DFT results

Task: estimate the r2SCAN+rVV10//rev-vdW-DF2 result for SiClF* ⟶ SiF* + Cl* at the Si-terminated (011) facet of RhSi (MnP structure type, lattice constants b < a < c) (remark: the same calculation in rev-vdW-DF2 missed its lab check).
Answer: activation barrier from the adsorbed reactant 0.40 eV

Task: estimate the RPBE//rev-vdW-DF2 result for the reaction CCO* → CO* + C* on Ir(111) precovered with 3.9 CO per nm² (cell cross-section 1.03 nm^2).
Answer: activation barrier from the adsorbed reactant 0.71 eV, reverse activation barrier from the separately adsorbed products 1.14 eV and energy of the transition state less that on the clean surface, both relative to the gas 0.50 eV

Q: What does rev-vdW-DF2 give for decomposition of adsorbed CHCCH to adsorbed CHC and adsorbed CH on the Rh(111) surface (remark: this method missed its lab check)?
A: The activation barrier from the adsorbed reactant is 1.24 eV.

Q: What does RPBE//rev-vdW-DF2 give for the reaction AlH3(N(CH3)3)* → AlH3* + N(CH3)3* on Al-terminated RuAl(100) precovered with 14.9 Al per nm² (cell cross-section 1.07 nm^2) (remark: a bond is so stretched that an adsorbate may be little more than its pieces; an adsorbed state may be short-lived; the barrier may be far too high, as the path may not begin at the reactant's lowest pose; the layer is metastable; only an estimate, as no saddle converged)?
A: The activation barrier from the adsorbed reactant is 0.47 eV.

Q: What does optB88-vdW//rev-vdW-DF2 give for the dissociation of adsorbed SiClF₂ into adsorbed SiClF and F on Mo/Si-terminated tetragonal MoSi₂(110) (remark: the same calculation in rev-vdW-DF2 missed its lab check)?
A: The activation barrier from the adsorbed reactant is 0.85 eV.

Q: What does optB88-vdW//rev-vdW-DF2 give for the elementary step cyclo[CCCH₂CHCCCHCH]* → cyclo[CCCHCHCCCHCH]* + H* on the Al/Ir-terminated IrAl(110) surface (remark: the same calculation in rev-vdW-DF2 missed its lab check)?
A: The activation barrier from the adsorbed reactant is 1.25 eV.

Task: estimate the rev-vdW-DF2 result for the reaction Mo(N(CH3)2)(NH)* → Mo(N(CH3)2)N* + H* on Mo/N-terminated β-Mo2N(001) (remark: this method missed its lab check).
Answer: activation barrier from the adsorbed reactant 1.24 eV

Q: What does RPBE//rev-vdW-DF2 give for the elementary step BF₂* + * → BF* + F* on Mo(321)?
A: The activation barrier from the adsorbed reactant is 0.15 eV.

Q: What does rev-vdW-DF2 give for the reaction SiH3Cl* → SiH2Cl* + H* on Si-terminated ZrSi2(021) (axes c < a < b) (remark: this method missed its lab check; DFT didn't follow the whole path)?
A: The activation barrier from the adsorbed reactant is 0.25 eV and the energy of the transition state relative to the gas-phase reactant is -0.25 eV.

Q: What does RPBE//rev-vdW-DF2 give for the elementary step CH₃CH₂CH₂* + * → CH₃CHCH₂* + H* on Ru(101̄1)?
A: The activation barrier from the adsorbed reactant is 0.23 eV.

Q: What does RPBE//rev-vdW-DF2 give for the surface reaction CH₃OH_ads → CH₃_ads + OH_ads on Al₃Ti(110), Al termination?
A: The activation barrier from the adsorbed reactant is 1.15 eV and the energy of the transition state relative to the gas-phase reactant is 0.90 eV.

Task: estimate the optB88-vdW//rev-vdW-DF2 result for the reaction Al(CH3CH(CH2)CH3)(iPr-amd)* → Al(CH3CH(CH2)CH3)* + iPr-amd* on Al/Ni-terminated NiAl(110) (iPr-amd: N,N'-diisopropylacetamidinate) (remark: the same calculation in rev-vdW-DF2 missed its lab check; the saddle has no imaginary mode on a rigid slab; DFT didn't follow the whole path).
Answer: activation barrier from the adsorbed reactant 0.92 eV

Q: What does rev-vdW-DF2 give for CH₂NH₂* → CH₂* + NH₂* on Al/Rh-terminated RhAl(110) (remark: this method missed its lab check)?
A: The activation barrier from the adsorbed reactant is 1.20 eV.

Task: estimate the rev-vdW-DF2 result for *SiClN(C(CH₃)(NCH₃))(CH₃) → *SiN(C(CH₃)(NCH₃))(CH₃) + *Cl on CoSi(100) (Co/Si-term.) (remark: this method missed its lab check).
Answer: activation barrier from the adsorbed reactant 0.26 eV

Task: estimate the rev-vdW-DF2 result for the reaction TaCpN* → TaN* + (Cp)* on N-terminated ε-TaN(10-11) (remark: this method missed its lab check).
Answer: activation barrier from the adsorbed reactant 2.46 eV

Q: What does RPBE//rev-vdW-DF2 give for the reaction Ni(CH2CHCH2)* → Ni* + CH2CHCH2* on Ni-terminated δ-Ni2Si(100) (axes b < a < c) (remark: the saddle has no imaginary mode on a rigid slab)?
A: The activation barrier from the adsorbed reactant is 0.23 eV.